Computed values

According to DFT (PBEsol), manganese monosulfide (MnS) (space group #166) (+1.6% biaxial strain in the (0001) plane) has a lattice constant a of 3.630 Å, a lattice constant c of 8.530 Å, a density of 4.454 g/cm³, a mean distance to the nearest neighbour of 2.532 Å, a shortest distance from Mn to its first shell of neighbours of 2.532 Å and a longest distance from Mn to its first shell of neighbours of 2.532 Å. Measurements on unstrained MnS (α, cubic, Fm-3m) find a density of 4 g/cm³ (298 K). At the MS2 level, Pb$_3$Si$_3$Sn$_2$ (space group #156) shows a density of states within about 0.2 eV of the Fermi level of 0.452 states/eV per atom.